Computed values

PBE0-D3(BJ)//ωB97X-D3(BJ) run on H⁻ + C2H4⁺ ion-pair channel of gas-phase C2H5 under electron impact, parent molecule: ethyl radical (remark: not checked against measurements) finished: thermodynamic threshold (T = 0 K) = 11.29 eV
ωB97M-V//ωB97X-D3(BJ) run on gas-phase dissociative ionization e⁻ + RuCpH → RuCp + H⁺ + 2 e⁻ (remark: not checked against measurements) finished: thermodynamic threshold (T = 0 K) = 16.61 eV
ωB97M-V//ωB97X-D3(BJ) run on gas-phase ion-pair formation e⁻ + InCl(NMe2) → In(NMe2)⁺ + Cl⁻ + e⁻ (remark: not checked against measurements) finished: thermodynamic threshold (T = 0 K) = 5.73 eV
CCSD(T)//ωB97X-D3(BJ) run on F⁻ + HfCl⁺ ion-pair channel of gas-phase HfFCl under electron impact (remark: not checked against measurements; spin-contaminated) finished: thermodynamic threshold (T = 0 K) = 10.53 eV
ωB97M-V//ωB97X-D3(BJ) run on dissociative electron attachment to gas-phase SnCl2(OH) forming OH⁻ and SnCl2 (remark: not checked against measurements) finished: thermodynamic threshold (T = 0 K) = 0.13 eV
ωB97M-V//ωB97X-D3(BJ) run on the gas-phase dissociative ionization e⁻ + CH2FI → CH2F + I⁺ + 2 e⁻ finished: thermodynamic threshold (T = 0 K) = 12.52 eV
B2GP-PLYP-D3(BJ)//ωB97X-D3(BJ) run on gas-phase dissociative electron attachment e⁻ + IrCp(CO)(NH3) → IrCp(NH3)⁻ (rearranged) + CO (remark: not checked against measurements; spin-contaminated) finished: thermodynamic threshold (T = 0 K) = 3.04 eV
r2SCAN-D4//ωB97X-D3(BJ) run on the gas-phase dissociative ionization e⁻ + CH3CHF2 → CHF2⁺ + CH3 + 2 e⁻, parent molecule: 1,1-difluoroethane finished: thermodynamic threshold (T = 0 K) = 12.59 eV
ωB97M-V//ωB97X-D3(BJ) run on the gas-phase dissociative electron attachment e⁻ + MoO2Cl(NMe2) → MoOCl(NMe2)⁻ + O (remark: not checked against measurements) finished: thermodynamic threshold (T = 0 K) = 4.83 eV
PBE0-D3(BJ)//ωB97X-D3(BJ) run on gas-phase ion-pair formation e⁻ + Hnacnac → CH3NC(CH3)CHC(CH3)NH⁺ (rearranged) + CH3⁻ + e⁻, parent molecule: N,N'-dimethyl-2,4-pentanediimine (enamine) (remark: not checked against measurements) finished: thermodynamic threshold (T = 0 K) = 7.78 eV
B2GP-PLYP-D3(BJ)//ωB97X-D3(BJ) run on the gas-phase dissociative electron attachment e⁻ + PhNMe2 → C7H8N⁻ (SMILES C[N]c1ccccc1) + CH3, parent molecule: N,N-dimethylaniline (remark: not checked against measurements) finished: thermodynamic threshold (T = 0 K) = 1.36 eV
CCSD(T)//ωB97X-D3(BJ) run on B(OH)2⁻ formation through loss of neutral OH in DEA to gaseous B(OH)3 (remark: not checked against measurements) finished: thermodynamic threshold (T = 0 K) = 5.74 eV